First-principles data

## pair of neutral Y and Ru atoms in vacuum, most stable electronic state found, plus sign indicates excess positive charge on the Ru side
scalar-relativistic r²SCAN results
dipole moment at a separation of 0.3 Å: 2.18 D
dipole moment at a separation of 0.35 Å: 3.08 D
dipole moment at a separation of 0.4 Å: -2.27 D
dipole moment at a separation of 0.45 Å: -0.87 D
dipole moment at a separation of 0.5 Å: 0.58 D
dipole moment at a separation of 0.6 Å: -2.25 D

## otherwise Cl-covered Si(001)-2×1, reaction Si2H6(g) → SiH3* + SiH3* (dissociative adsorption) at the two atoms of one dimer (bare Si and bare Si), 2.36 nm² cell
r²SCAN+rVV10 results
remark: this method missed its lab check on barriers
activation barrier from the adsorbed state: 0.47 eV
transition-state energy relative to the separated reactants: -0.19 eV
reverse activation energy: 2.49 eV
overall reaction barrier, maximum energy rise from any state to a subsequent state: 0.47 eV

## second intermediate in the aqueous oxidation of the Ga-P bond of Ga(OH)2(H2O)-PH2 (a cluster model of GaP) by H2O2, 3 further explicit waters, etchant at 1 mol/L, multistep oxidation; at this point: with the bond whole and a new group other than water on the metal after the oxidant has split
B3LYP-D4/C-PCM results
interatomic distance r(Ga-P) for the bond to the departing group: 2.604 angstrom

## amorphous InGaZnO4 (cooled at 3 K/ps), O vacancy (charge +1; the missing O was bonded to 1 In, 1 Ga and 2 Zn; nearest metals Ga at 1.8 Å, Zn at 1.9 Å, In at 2.5 Å, Zn at 2.8 Å and Ga at 3.6 Å)
HSE06 on r²SCAN geometries results
remark: not checked against measurements; a learned potential made the glass; it may ionize in a larger cell; this form is never the stable one in HSE06
root-mean-square width of the entire electron spin resonance spectrum arising from indium, gallium and hydrogen hyperfine interactions: 107.1 mT
overall ESR hyperfine broadening from In, Ga and H nuclei (standard deviation σ, single dominant nucleus excluded): 26.8 mT
participation ratio (PR) of the spin density as a fraction of a roughly 170-atom cell: 0.035

## the reaction CH3C(C)(CH3)NH2* → CH3C(CH3)NH2* + C* on Rh(111)
RPBE//rev-vdW-DF2 results
remark: the barrier may be too low, as DFT didn't follow the whole path
reaction barrier measured from the adsorbed reactant: 0.87 eV

## reaction SnHCl⁺(g, rearranged) → SnH(g) + Cl⁺(g)
ωB97M-V//ωB97X-D3(BJ) results
remark: not checked against measurements
ΔE of dissociation at 0 K: 8.34 eV

## ZrO<sub>2</sub>:Ba (Pca2₁, 9.38% cation-site substitution, 4.69% of O sites vacant for charge balance), fully relaxed, one Zr<sub>29</sub>Ba<sub>3</sub>O<sub>61</sub> SQS, uniform shift-across (SA) switching path through Pbcm, O passing through the cation planes
r²SCAN+rVV10 results
remark: the polar phase is strongly distorted; includes an atom's hop to another site
transition-state cell volume normalized per cation site: 34.67 Å3
calculated band-gap energy (at the transition state): 3.94 eV

## gaseous OsI2⁺, sextet, cation of: osmium diiodide
B2GP-PLYP-D3(BJ)//ωB97X-D3(BJ) results
electronic energy of the quartet relative to the sextet: 0.11 eV

## the aqueous conversion of [Cu(C6H5O2)(H2O)3]⁺ (square pyramidal, doublet, ligand bound by 1 phenolic O and 1 phenolic OH, protonated at coordinated phenolic O) to [Cu(C6H5O2)(H2O)4]⁺ (square pyramidal, doublet, ligand bound by 1 phenolic O, protonated at phenolic O), balanced by liquid water; ligand, in any protonation state: catecholate
ωB97M-V/SMD//B3LYP-D4 with no outer waters results
remark: not checked against measurements
ΔG°(25 °C): 7.5 kJ/mol

## a-In–Ga–Zn–O with cation ratio In:Ga:Zn = 4:2:3, Zn atom (bonded to 3 O; 2.62 Å from the defect) at interstitial H (charge -1; as a hydroxyl; nearest metals Zn at 2.6 Å, In at 2.6 Å, In at 2.7 Å, Ga at 2.8 Å and Ga at 3.1 Å)
LAK on r²SCAN geometries results
remark: such values missed their lab check; a learned potential made the glass; it may ionize in a larger cell; metals trap two of the electrons, and in HSE06 such forms are almost never as stable as charge +1
electric quadrupole interaction constant C_Q(⁶⁷Zn): 24.1 MHz

## In-Ga-O in the amorphous phase (In:Ga at. ratio 1:2), metal with a share of the trapped electrons at interstitial H (charge -1; with two electrons trapped on metals)
HSE06 ΔSCF on r²SCAN geometries results
remark: not checked against measurements; a learned potential made the glass; some sites may ionize in a larger cell; most sites include a lasting rearrangement of the glass; most sites are probably less stable than at charge +1
In 3d binding energy shift scatter (1σ, 12 sites where the selected atom is In): 0.42 eV

## gas-phase reaction SnH3(NEt2) → SnH4 + EtN=CHMe
CCSD(T)//PBE0-D3(BJ) results
remark: not checked against measurements
single-step enthalpy barrier at 298 K: 250.8 kJ/mol

## siloxane-bridged (0001) surface of α-quartz SiO<sub>2</sub>, initially bare, after substitution of 2 F for each of 4.9 O atoms per nm², cell area 1.44 nm²
HSE06//r²SCAN+rVV10 results
remark: a rebuilt layer, which a real surface needn't reach
vacuum-referenced VBM of the slab's upper half: -10.50 eV
LUMO energy of the top half of the slab with respect to the vacuum level: -1.87 eV

## diffusion of the interstitial C along the Σ5 (310)[001] symmetric tilt grain boundary in L12 Al3Sc
DFT (PBEsol) results
remark: not checked against measurements
E<sub>segr</sub> vs the same defect in bulk Al<sub>3</sub>Sc (<0 = bound): -0.81 eV

## interstitially dissolved oxygen at the asymmetric 86° boundary between (8 -9 1 5) and (4 -3 -1 -15) facing planes in hcp ruthenium, site no. 58 of 143 in order of increasing energy from a machine-learning potential, 0.97 solutes per nm²
r²SCAN + Landauer transport results
remark: this method missed its lab check on pure metals' clean boundaries
excess specific resistance relative to the clean boundary: 0.054 fΩ m²
areal resistance: 0.868 fΩ m²
R̄ (incident from (8 -9 1 5) grain): 55.9 %
R̄ (incident from (4 -3 -1 -15) grain): 61.6 %
Landauer conductance per unit area: 0.6766 ×10¹⁵ S/m²

## RuAl(110) (clean surface), F atom (bonded to Ta; F-Ta 1.88 Å) of intact adsorbed TaF5, surface concentration Γ = 1.00 nm⁻²
PBEsol ΔSCF on r²SCAN+rVV10 geometries results
remark: its lab check passed, but had no case like this; a charge-transfer final state, so the main line may lie higher
F 1s core-level binding energy relative to E<sub>F</sub> (calibrated against one experimental peak): 684.08 eV

## 4H-SiC [P63mc], Sn on C's site, 4H polytype, hexagonal (h) C site, charge +1, 1 unpaired electron, no free-carrier scattering, averaged over directions
HSE06 (partly with r²SCAN force constants) + T-matrix and Boltzmann transport results
remark: the same calculation in r2SCAN missed its lab check on dopants that give free carriers; the defect's scattering is probably a little low; leaves out scattering by the defect's spin or reorientation; rough, as its electronic state depends on the k-points
lattice thermal conductivity at 300 K for a defect concentration of 1 × 10¹⁷ cm⁻³: 464 W/(m·K)
k<sub>L</sub> (300 K, defect conc. 1e18 cm⁻³): 419 W/(m·K)
lattice thermal conductivity at 300 K for a defect concentration of 1 × 10¹⁹ cm⁻³: 289 W/(m·K)
lattice thermal conductivity at 300 K for a defect concentration of 1 × 10²⁰ cm⁻³: 120 W/(m·K)

## H-covered GaN(0001)-2×2 with N adatoms, neutral B atom on Ga's site, 1.05 nm² cell
ωB97M-V//r²SCAN+rVV10 results
remark: r2SCAN+rVV10 missed its lab check
segregation energy from the fifth atomic layer to the top atomic layer (a covered site) (negative if favourable): -0.56 eV
ΔE<sub>seg</sub> from the 5th to the 3rd atomic layer (negative favours segregation): -0.23 eV

## (10-10) face of AlN whose topmost Al atoms each carry one NH<sub>2</sub> and whose topmost N atoms each carry one H, band of the N-H stretch of hydrogen-bonded NH2 bonded to Al (one mode per cell) at the reacting site after the step N-H* + HfCl4 → N-HfCl3* + HCl, simulation cell of 0.9 nm²
r²SCAN+rVV10 results
remark: noisy force constants; the product may have lower forms
longitudinal interatomic force constant (Cartesian IFC) of the bond: 37.5 eV/Å²

## tetragonal (P42/nmc) HfO2 with Si on 12.5% of the cation sites, with the dopants clustered on neighbouring sites, stress-free, Hf28Si4O64 cell
HSE06 on r²SCAN+rVV10 geometries results
remark: the same calculation in r2SCAN+rVV10 missed its lab check; the monoclinic phase is strongly distorted; the tetragonal cell is distorted, and is tetragonal only on average
total energy relative to monoclinic: 10.9 meV per formula unit

## alpha-Al2O3 [R-3c], Fe on Al's site, charge -1, spin 2, about C1 symmetry, nucleus: Al with 6 O at 1.86 to 1.99 Å, 3.44 Å from the atom with the most spin
DD-PBE0 on HSE06 geometries results
remark: the isotropic part lacks core polarization
²⁷Al isotropic hyperfine coupling constant: 1.51 MHz
axial part b of the aluminum-27 hyperfine interaction (A∥ = A<sub>iso</sub> + 2b): 0.55 MHz

## gaseous V(NEtMe)2⁺, triplet, cation of: bis(ethylmethylamido)vanadium
B2GP-PLYP-D3(BJ)//ωB97X-D3(BJ) results
remark: the singlet is spin-contaminated, so the true gap is probably about twice this
ΔE(triplet → singlet) excluding zero-point energy: 0.45 eV

## CHCHCHCHC adsorbed on Si-terminated PtSi(011) (axes b < a < c)
optB88-vdW//rev-vdW-DF2 results
remark: the same calculation in rev-vdW-DF2 missed its lab check; the surface itself rearranges
formation energy relative to CH<sub>4</sub>(g) and H<sub>2</sub>(g): 5.88 eV

## the second transition state in the aqueous cleavage of the Zr-N bond of Zr(OH)3-NH2 (a cluster model of the oxidised surface of a nitride of Zr) by HCl, 3 further explicit waters, etchant at 1 mol/L, its parts already together, a path on which the metal first binds the new group; at this point: Zr-N breaks
ωB97M-V/SMD//B3LYP-D4 results
WBI of the Zr–N bond to the leaving group: 0.07
central Zr atomic charge (IAO): 1.66 e
q<sub>IAO</sub>(leaving N): -0.84 e

## Ru_Pt in free-standing monolayer 1T-PtS<sub>2</sub>
dielectric-dependent range-separated hybrid r²SCAN results
q at E<sub>F</sub> = E<sub>VBM</sub> + E<sub>g</sub>/2: 0.00 e
maximum stable charge state: 1 e
minimum stable charge state: -1 e

## N_Se in free-standing monolayer 1T-HfSe<sub>2</sub>
r²SCAN+rVV10 results
remark: a shallow level, mostly set by the cell's size; depends on the cell's size; such values missed their lab check
(-/0) level relative to the valence band maximum: 0.16 eV
(-/0) level's depth below the conduction band minimum: 0.79 eV
(0/-1) transition level referenced to vacuum: -5.74 eV

## reaction Ni(CH2CHCH2)(Cp)* → Ni(CH2CCH2)(Cp)* + H* on Si-terminated NiSi2(111)
harmonic transition-state theory on optB88-vdW//rev-vdW-DF2 results
remark: the same calculation in rev-vdW-DF2 missed its lab check on barriers; only an estimate, as no saddle converged
lg(k<sub>fwd</sub>/s⁻¹) at 200 °C: 3.8
lg(k<sub>fwd</sub>/s⁻¹) at 300 °C: 5.5
lg(k<sub>fwd</sub>/s⁻¹) at 400 °C: 6.7
log10 of the reverse reaction rate per site in s⁻¹ at unit coverages and 300 °C: 1.2
log10 γ at 300 °C, γ = reaction probability per gas-surface collision: 0.0

## pair of neutral Si and Ar atoms in vacuum, spin treatment: unrestricted, state: lowest found
scalar-relativistic PBE0 results
remark: unlike r2SCAN's
net number of unpaired electrons at 0.45 Å: 2
net number of unpaired electrons at 0.5 Å: 2
net number of unpaired electrons at 0.6 Å: 2
net number of unpaired electrons at 0.7 Å: 2
net number of unpaired electrons at 0.8 Å: 2

## gallium nitride, lithium replacing gallium (LiGa), -2 charge state, 1 × 10²⁰ defects per cm³, at 300 K within the relaxation time approximation, excluding scattering by free carriers
PBEsol (partly with r²SCAN force constants) + T-matrix and Boltzmann transport results
remark: the same calculation in r2SCAN missed its lab check on dopants that give free carriers; the defect's scattering is probably a little low
frequency at which the cumulative κ<sub>L</sub> reaches 50% of its total: 2.1 THz
phonon mean free path at 50% cumulative thermal conductivity: 700 nm

## transition state of the gas-phase reaction Al(CH3CH(CH3)O)(CH3)2 + SiH3NHSiH3 → Al(N(SiH3)2)(CH3)2 + CH3CH(CH3)OH, singlet path; second reactant: a molecular model of an imide bridge; surface modeled: silicon nitride
ωB97X-D3(BJ) results
magnitude of ν<sub>imag</sub>: 1226 cm⁻¹
Hirshfeld charge of the first reactant fragment: 0.01 e

## Hf<sub>0.5</sub>Zr<sub>0.5</sub>O<sub>2</sub>:Ba (Pca2₁, 3.12% cation-site substitution, 1.56% of O sites vacant for charge balance), fully relaxed, single Zr<sub>16</sub>Hf<sub>15</sub>BaO<sub>63</sub> SQS
r²SCAN+rVV10 results
average dynamical charge of Ba, Born (transverse): 2.86 e
average dynamical charge of Hf, Born (transverse): 5.24 e
average dynamical charge of Zr, Born (transverse): 5.30 e
average dynamical charge of O, Born (transverse): -2.64 e

## wurtzite Al<sub>0.75</sub>Sc<sub>0.25</sub>N with 16.7% Ga on the cation sublattice, (0001) epitaxial film, biaxial strain of -2%, alloy modelled by one Al<sub>28</sub>Sc<sub>12</sub>Ga<sub>8</sub>N<sub>48</sub> SQS, spatially uniform P reversal passing through hexagonal BN-like layers
DFT (r2SCAN) results
remark: not checked against measurements
barrier height for polarization switching: 488.2 meV per formula unit
end-point energy difference of the switching path (final minus initial) at fixed dopant arrangement: 4.6 meV per formula unit